## the aqueous cleavage of the Si-N bond of Si(NH2)3-NHCH3 (a cluster model of SiCN) by HF, 3 further explicit waters, etchant at 1 mol/L, associative path
r2SCAN-D4/SMD//B3LYP-D4 results
remark: this method missed its lab check; the change with temperature is unreliable; ωB97M-V's Si-N barriers are far below those from measured etch rates
log10 of the reaction rate per bond in 1/s from the Eyring equation at 80 °C with 1 M etchant: 9.2

## the aqueous cleavage of the Hf-O bond of Hf(OH)3-OAl(OH)2(H2O) (a cluster model of doped or mixed HfO2) by HF with H3O⁺, 3 further explicit waters, etchant at 1 mol/L, its parts already together, a path on which the metal first binds the new group
r2SCAN-D4/SMD//B3LYP-D4 results
remark: this method missed its lab check; the change with temperature is unreliable; the metal has fewer neighbors than in many solids, so may react far more easily than its film; the metal may hold too few waters; ωB97M-V's barriers on metals are below measured ones; forms with a further bridge, which can be much lower, were left out
decadic logarithm of the Eyring–Polanyi rate per bond in s⁻¹ at 80 °C with the pre-formed etchant complex at 1 mol dm⁻³: 6.5

## water-induced rupture of the Ge–Ge bond in the model germanium cluster Ge(GeH<sub>3</sub>)(OH)<sub>2</sub>-GeH<sub>3</sub> with the aid of HF in aqueous medium, 3 further explicit waters, etchant at 1 mol/L, direct path with no adduct
r2SCAN-D4/SMD//B3LYP-D4 results
remark: this method missed its lab check; the change with temperature is unreliable; ωB97M-V's barriers for Ge and SiGe are far above those from measured etch rates
log10 of the reaction rate per bond in 1/s from the Eyring equation at 80 °C with 1 M etchant: -8.1

## Si-O bond breaking by HF in the water-solvated Si(CH<sub>3</sub>)<sub>3</sub>-OSiH<sub>3</sub> cluster model of a low-permittivity organosilicate, 3 further explicit waters, etchant at 1 mol/L, associative path
r2SCAN-D4/SMD//B3LYP-D4 results
remark: this method missed its lab check; the change with temperature is unreliable
log10 of the reaction rate per bond in 1/s from the Eyring equation at 80 °C with 1 M etchant: -3.8

## aqueous-phase scission of the zirconium–oxygen bond in ZrF<sub>3</sub>-OZr(OH)<sub>3</sub> (a molecular model for ZrO<sub>2</sub>) by HF, 3 further explicit waters, etchant at 1 mol/L, a path on which the metal first binds the new group
ωB97M-V/C-PCM//B3LYP-D4 results
remark: this method missed its lab check; the change with temperature is unreliable; another path, with a much lower barrier, may be taken instead; the metal has fewer neighbors than in many solids, so may react far more easily than its film; the metal may hold too few waters; ωB97M-V's barriers on metals are below measured ones; forms with a further bridge, which can be much lower, were left out
log10 of the reaction rate per bond in 1/s from the Eyring equation at 80 °C with 1 M etchant: 3.0

## breaking of the Si-N bond in a cluster model of SiCN, Si(OH)<sub>3</sub>-NHCH<sub>3</sub>, on reaction with OH⁻ in the aqueous phase, 3 further explicit waters, etchant at 1 mol/L, associative path
PBE0-D3(BJ)/SMD//B3LYP-D4 results
remark: this method missed its lab check; the change with temperature is unreliable; ωB97M-V's Si-N barriers are far below those from measured etch rates
log10 of the reaction rate per bond in 1/s from the Eyring equation at 80 °C with 1 M etchant: 4.3

## aqueous Ge(OGeH<sub>3</sub>)(OH)<sub>2</sub>-OGeH<sub>3</sub> + F⁻ reaction (Ge–O cleavage, GeO<sub>2</sub> cluster model), 3 further explicit waters, etchant at 1 mol/L, associative path
LC-ωPBE-D3(BJ)/SMD//B3LYP-D4 results
remark: this method missed its lab check; the change with temperature is unreliable
log10 of the reaction rate per bond in 1/s from the Eyring equation at 80 °C with 1 M etchant: -0.5

## the aqueous cleavage of the Zn-O bond of Zn(OH)(H2O)2-OIn(OH)2(H2O) (a cluster model of an oxide of In, Ga, Zn or Sn, such as IGZO or ITO) by HCl, 3 further explicit waters, etchant at 1 mol/L, its parts already together, a path on which the metal first binds the new group
LC-ωPBE-D3(BJ)/SMD//B3LYP-D4 results
remark: this method missed its lab check; the change with temperature is unreliable; the metal has fewer neighbors than in many solids, so may react far more easily than its film; the metal may hold too few waters; ωB97M-V's barriers on metals are below measured ones; forms with a further bridge, which can be much lower, were left out
decadic logarithm of the Eyring–Polanyi rate per bond in s⁻¹ at 80 °C with the pre-formed etchant complex at 1 mol dm⁻³: 8.4